[r²SCAN+rVV10] BiSCl in R-3m, (10-17) surface: surface energy = 0.32 J/m²